Simulation summary

Compound & Symmetry & Case & Functional & Remark & Result \\
\hline
Be$_4$Se$_3$O & Amm2 & - & DFT-PBEsol & - & electron band mass 0.36 m₀ \\
MgAl3O & Pm-3m & - & DFT (LDA) & - & electronic DOS in a window of about ±0.2 eV centered on the Fermi energy 0.719 states/eV per atom \\
KNa3H2O2Cl2 & Pm & - & MACE-MPA-0 (machine-learned potential) & - & formation energy from the elements -1.6 eV/atom \\
CoMn & Pm-3m & - & DFT-HSE06 & - & net spin moment 2.8 μB/atom \\
CoVGe & P6$_3$/mmc & -0.8% equibiaxial strain in (0001) & DFT-r2SCAN & without LO-TO splitting & highest Γ-point phonon frequency 311 cm-1 \\
HfOsIrAl & F-43m & - & vdW-DF & - & formation energy from the elements -0.8 eV/atom \\
HfMg$_2$O$_4$ & Fd$\bar{3}$m & at 16 GPa & GLLB-SC & - & calculated minimum direct band gap 8.645 eV \\
PdPtZrY & F$\bar{4}$3m & - & vdW-DF2 & without LO-TO splitting & highest Γ-point phonon frequency 162 cm-1 \\
Mo$_2$VHf$_2$ & R$\bar{3}$m & - & DFT-r2SCAN & - & cell volume per atom 17 Å3/atom \\
Pt4AgTi4Cu & Pmm2 & - & MACE-MPA-0 (machine-learned potential) & doubtful: the cell and its end members may not have kept one structure & ΔE$_{mix}$ vs. Pmmm Pt$_4$AgCu$_5$ and Pmmm Pt$_4$AgTi$_5$ -40.84 meV atom⁻¹ \\
ordered CaSnAs$_{0.5}$P$_{0.5}$ & P4mm & - & LDA (VWN) & - & electronic DOS in a window of about ±0.2 eV centered on the Fermi energy 0.239 states/eV per atom \\
ordered Cs$_{0.5}$Li$_{0.5}$I & Immm & - & DFT-r2SCAN & - & cell volume per atom 43 Å3/atom \\